Simulation summary

Calculations on acid attack by aqueous H3O⁺ on the silicon nitride model cluster Si(NH2)3-NH2 with hydrolysis of its Si–N bond (2 further explicit waters, etchant at 1 mol/L, associative path) with DLPNO-CCSD(T)/CBS//B3LYP-D4 plus ωB97M-V/SMD solvation (remark: this method missed its lab check; ωB97M-V's Si-N barriers are far below those from measured etch rates) yield an activation free energy at 25 °C (largest rise from the reactants or any earlier minimum) of 39.3 kJ mol⁻¹ and a decadic logarithm of the Eyring–Polanyi rate per bond in s⁻¹ at 25 °C with etchant at 1 mol dm⁻³ of 5.9.
With PBE0-D3(BJ)/SMD//B3LYP-D4, we obtain for the aqueous cleavage of the Si-O bond of SiF3-OAl(OH)3⁻ (a cluster model of a silicate of Al) by HF (3 further explicit waters, etchant at 1 mol/L, an alternative to the lowest path found, associative path) (remark: this method missed its lab check; the metal has fewer neighbors than in many solids, so may react far more easily than its film; the metal may hold too few waters; forms with a further bridge, which can be much lower, were left out) an activation free energy at 25 °C (largest rise from the reactants or any earlier minimum) of 37.9 kJ mol⁻¹.
Calculations on the cluster-model (Si10, H-capped, (100)-like) edge SiH(OH)-Si bond under oxidation by peracetic acid (PAA) with HF in aqueous solution (3 further explicit waters, etchant at 1 mol/L, its parts already together, multistep oxidation) with LC-ωPBE-D3(BJ)/SMD//B3LYP-D4 (remark: this method missed its lab check) yield an activation free energy at 25 °C (largest rise from the reactants or any earlier minimum) of 84.7 kJ mol⁻¹ and a log10 of the Eyring rate constant per bond (s⁻¹) at 25 °C and 1 M preassociated etchant of -2.0.
With LC-ωPBE-D3(BJ)/SMD//B3LYP-D4, we obtain for the aqueous cleavage of the In-O bond of InF2(H2O)-OIn(OH)2(H2O) (a cluster model of In2O3) by HF with H3O⁺ (3 further explicit waters, etchant at 1 mol/L, its parts already together, an alternative to the lowest path found, a path on which the metal first binds the new group) (remark: this method missed its lab check; the metal has fewer neighbors than in many solids, so may react far more easily than its film; the metal may hold too few waters; ωB97M-V's barriers on metals are below measured ones; forms with a further bridge, which can be much lower, were left out) an activation free energy at 25 °C (largest rise from the reactants or any earlier minimum) of 50.0 kJ mol⁻¹.
Calculations on the aqueous cleavage of the Si-O bond of Si(OSi(OH)3)2(OH)-OSi(OH)3 (a cluster model of SiO2) by water (helped by H3PO4) (3 further explicit waters, etchant at 1 mol/L, associative path) with PBE0-D3(BJ)/SMD//B3LYP-D4 (remark: this method missed its lab check) yield an activation free energy at 25 °C (largest rise from the reactants or any earlier minimum) of 78.8 kJ mol⁻¹ and a decadic logarithm of the Eyring–Polanyi rate per bond in s⁻¹ at 25 °C with etchant at 1 mol dm⁻³ of -1.0.
With ωB97M-V/C-PCM//B3LYP-D4, we obtain for the reaction of H3O⁺(aq) with the SiGe model cluster Ge(OH)3-SiH3 that hydrolyzes the Ge–Si bond (3 further explicit waters, etchant at 1 mol/L, an alternative to the lowest path found, direct path with no adduct) (remark: this method missed its lab check; probably too high, as the hydronium must stay beside the bond; ωB97M-V's barriers for Ge and SiGe are far above those from measured etch rates) an activation free energy at 25 °C (largest rise from the reactants or any earlier minimum) of 235.1 kJ mol⁻¹.
With LC-ωPBE-D3(BJ)/SMD//B3LYP-D4, we obtain for the aqueous-phase attack of the HF2⁻ ion that cleaves the Si–N bond of SiF3-NHSiH3 (a cluster representing silicon nitride) (6 further explicit waters, etchant at 1 mol/L, an alternative to the lowest path found, associative path) (remark: this method missed its lab check; the vibrations don't confirm a saddle; ωB97M-V's Si-N barriers are far below those from measured etch rates) an activation free energy at 25 °C (largest rise from the reactants or any earlier minimum) of 34.7 kJ mol⁻¹.
With ωB97M-V/SMD//B3LYP-D4, we obtain for Si-F hydrolysis of Si(SiH3)3-F by H2O (halogen-etched Si cluster model, aqueous) (1 further explicit water, in pure water, an alternative to the lowest path found, associative path) (remark: this method missed its lab check) an activation free energy at 25 °C (largest rise from the reactants or any earlier minimum) of 111.4 kJ mol⁻¹.
With r2SCAN-D4/SMD//B3LYP-D4, we obtain for the aqueous cleavage of the Si-N bond of Si(CH3)(NH2)2-NHSiH3 (a cluster model of SiCN) by water (helped by NH3) (3 further explicit waters, etchant at 1 mol/L, an alternative to the lowest path found, associative path) (remark: this method missed its lab check; ωB97M-V's Si-N barriers are far below those from measured etch rates) an activation free energy at 25 °C (largest rise from the reactants or any earlier minimum) of 72.6 kJ mol⁻¹.
Calculations on the aqueous oxidation of the Si-Si bond of SiH(OH)2-SiH3 (a cluster model of silicon) by ClO⁻ (3 further explicit waters, etchant at 1 mol/L, multistep oxidation) with DLPNO-CCSD(T)/CBS//B3LYP-D4 plus ωB97M-V/SMD solvation (remark: this method missed its lab check; only the oxidant's O transfer was searched, and its Cl transfer may be much faster) yield an activation free energy at 25 °C (largest rise from the reactants or any earlier minimum) of 37.3 kJ mol⁻¹ and a decadic logarithm of the Eyring–Polanyi rate per bond in s⁻¹ at 25 °C with etchant at 1 mol dm⁻³ of 6.3.
Calculations on the aqueous Si-Si bond oxidation reaction SiH(OH)2-SiH3 + H2O2 (cluster model of silicon) (3 further explicit waters, etchant at 1 mol/L, a second alternative to the lowest path found, multistep oxidation) with ωB97M-V/C-PCM//B3LYP-D4 (remark: this method missed its lab check) yield an activation free energy at 25 °C (largest rise from the reactants or any earlier minimum) of 101.7 kJ mol⁻¹.
Calculations on Si–O bond hydrolysis of Si(OH)3-OH in water (6 further explicit waters, in pure water, associative path) with LC-ωPBE-D3(BJ)/SMD//B3LYP-D4 (remark: this method missed its lab check) yield an activation free energy at 25 °C (largest rise from the reactants or any earlier minimum) of 75.1 kJ mol⁻¹ and a log10 k (Eyring, per bond, k in s⁻¹, 25 °C, pure water) of -0.4.
With ωB97M-V/C-PCM//B3LYP-D4, we obtain for the aqueous Si-Si bond oxidation reaction SiHF2-SiH3 + H2SO5 (cluster model of silicon) (3 further explicit waters, etchant at 1 mol/L, its parts already together, multistep oxidation) (remark: this method missed its lab check) an activation free energy at 25 °C (largest rise from the reactants or any earlier minimum) of 89.1 kJ mol⁻¹ and a log10 of the Eyring rate constant per bond (s⁻¹) at 25 °C and 1 M preassociated etchant of -2.8.
Calculations on the aqueous reaction of HCl with Si(NHSiH3)2F–NHSiH3 (a molecular model of silicon nitride) to cleave the Si–N linkage (3 further explicit waters, etchant at 1 mol/L, its parts already together, associative path) with r2SCAN-D4/SMD//B3LYP-D4 (remark: this method missed its lab check; ωB97M-V's Si-N barriers are far below those from measured etch rates) yield an activation free energy at 25 °C (largest rise from the reactants or any earlier minimum) of 58.4 kJ mol⁻¹ and a log10 of the Eyring rate constant per bond (s⁻¹) at 25 °C and 1 M preassociated etchant of 2.6.
With DLPNO-CCSD(T)/CBS//B3LYP-D4 plus ωB97M-V/SMD solvation, we obtain for the acidic hydrolysis of the Si-Si bond of SiH(SiH3)F-SiH3 (Si cluster model) by H3O⁺(aq) (3 further explicit waters, etchant at 1 mol/L, associative path) (remark: this method missed its lab check; probably too high, as the hydronium must stay beside the bond) an activation free energy at 25 °C (largest rise from the reactants or any earlier minimum) of 174.8 kJ mol⁻¹ and a decadic logarithm of the Eyring–Polanyi rate per bond in s⁻¹ at 25 °C with etchant at 1 mol dm⁻³ of -17.8.
With PBE0-D3(BJ)/SMD//B3LYP-D4, we obtain for the aqueous reaction of NH3 with Si(OH)3–NH2 (a molecular model of silicon nitride) to cleave the Si–N linkage (3 further explicit waters, etchant at 1 mol/L, associative path) (remark: this method missed its lab check; ωB97M-V's Si-N barriers are far below those from measured etch rates) an activation free energy at 25 °C (largest rise from the reactants or any earlier minimum) of 50.4 kJ mol⁻¹ and a decadic logarithm of the Eyring–Polanyi rate per bond in s⁻¹ at 25 °C with etchant at 1 mol dm⁻³ of 4.0.
With LC-ωPBE-D3(BJ)/SMD//B3LYP-D4, we obtain for the aqueous cleavage of the Si-O bond of Si(CH3)2(OH)-OH (a cluster model of a low-k organosilicate) by OH⁻ (3 further explicit waters, etchant at 1 mol/L, associative path) (remark: this method missed its lab check) an activation free energy at 25 °C (largest rise from the reactants or any earlier minimum) of 70.4 kJ mol⁻¹ and a decadic logarithm of the Eyring–Polanyi rate per bond in s⁻¹ at 25 °C with etchant at 1 mol dm⁻³ of 0.5.
Calculations on the NH3-promoted aqueous-phase hydrolysis of the Si-N linkage in the Si(CH3)(OH)2-NHSiH3 cluster representing SiCN (3 further explicit waters, etchant at 1 mol/L, associative path) with LC-ωPBE-D3(BJ)/SMD//B3LYP-D4 (remark: this method missed its lab check; ωB97M-V's Si-N barriers are far below those from measured etch rates) yield an activation free energy at 25 °C (largest rise from the reactants or any earlier minimum) of 77.5 kJ mol⁻¹ and a decadic logarithm of the Eyring–Polanyi rate per bond in s⁻¹ at 25 °C with etchant at 1 mol dm⁻³ of -0.8.
Calculations on the aqueous cleavage of the Si-N bond of Si(OH)3-NHSiH3 (a cluster model of silicon nitride) by acid hydrolysis with H3O⁺ (1 further explicit water, etchant at 1 mol/L, associative path) with ωB97M-V/SMD//B3LYP-D4 (remark: this method missed its lab check; with so few waters the barrier may be far off; ωB97M-V's Si-N barriers are far below those from measured etch rates) yield an activation free energy at 25 °C (largest rise from the reactants or any earlier minimum) of 23.8 kJ mol⁻¹, a decadic logarithm of the Eyring–Polanyi rate per bond in s⁻¹ at 25 °C with etchant at 1 mol dm⁻³ of 8.6 and a per-bond log_10(k_TST/L mol⁻¹ s⁻¹) at 25 °C in the dilute limit of 8.6.
With ωB97M-V/C-PCM//B3LYP-D4, we obtain for the aqueous cleavage of the Al-N bond of Al(OH)F(H2O)-NHAl(OH)2(H2O) (a cluster model of AlN) by H3PO4 (3 further explicit waters, etchant at 1 mol/L, a path on which the metal first binds the new group) (remark: this method missed its lab check; rough, as its top isn't a saddle; the metal has fewer neighbors than in many solids, so may react far more easily than its film; the metal may hold too few waters; ωB97M-V's barriers on metals are below measured ones; forms with a further bridge, which can be much lower, were left out) an activation free energy at 25 °C (largest rise from the reactants or any earlier minimum) of 67.7 kJ mol⁻¹ and a decadic logarithm of the Eyring–Polanyi rate per bond in s⁻¹ at 25 °C with etchant at 1 mol dm⁻³ of 0.9.
With ωB97M-V/C-PCM//B3LYP-D4, we obtain for the Ge(SiH3)2(OH)-SiH3 + HF2⁻ + NH4⁺ reaction (aqueous, Ge-Si cleavage, SiGe cluster model) (3 further explicit waters, etchant at 1 mol/L, its parts already together, an alternative to the lowest path found, direct path with no adduct) (remark: this method missed its lab check; ωB97M-V's barriers for Ge and SiGe are far above those from measured etch rates) an activation free energy at 25 °C (largest rise from the reactants or any earlier minimum) of 161.9 kJ mol⁻¹.
With LC-ωPBE-D3(BJ)/SMD//B3LYP-D4, we obtain for HF attack in aqueous solution that breaks the Si–Si bond of the silicon model compound SiH3-SiH3 (2 further explicit waters, etchant at 1 mol/L, associative path) (remark: this method missed its lab check) an activation free energy at 25 °C (largest rise from the reactants or any earlier minimum) of 124.6 kJ mol⁻¹ and a decadic logarithm of the Eyring–Polanyi rate per bond in s⁻¹ at 25 °C with etchant at 1 mol dm⁻³ of -9.0.
With LC-ωPBE-D3(BJ)/SMD//B3LYP-D4, we obtain for the Si(C2H5)(CH3)2-OSiH3 cluster (model of a silylated oxide or low-k film) undergoing Si-O bond scission by water in aqueous solution (3 further explicit waters, in pure water, direct path with no adduct) (remark: this method missed its lab check) an activation free energy at 25 °C (largest rise from the reactants or any earlier minimum) of 137.2 kJ mol⁻¹ and a log10 k (Eyring, per bond, k in s⁻¹, 25 °C, pure water) of -11.3.
With PBE0-D3(BJ)/SMD//B3LYP-D4, we obtain for the aqueous oxidation of the Ge-Ge bond of Ge(OGeH3)(GeH3)2-GeH3 (a cluster model of germanium under its native oxide) by HO2⁻ (3 further explicit waters, etchant at 1 mol/L, multistep oxidation) (remark: this method missed its lab check; ωB97M-V's barriers for Ge and SiGe are far above those from measured etch rates) an activation free energy at 25 °C (largest rise from the reactants or any earlier minimum) of 67.9 kJ mol⁻¹ and a decadic logarithm of the Eyring–Polanyi rate per bond in s⁻¹ at 25 °C with etchant at 1 mol dm⁻³ of 0.9.